Computed values

1. ordered RbO2I0.25Cl0.75 in Imm2, orthorhombic, uniaxial strain ∥ [010]: +2%, transverse dimensions constant: HSE06 calculated E_g^dir 3.138 eV